Simulation summary

Ta5CrMn4 (#123) by r2SCAN -> colour CIELAB (L*) 80, colour CIELAB (a*) 0.00, colour CIELAB (b*) -2, colour CIELAB (C*) 2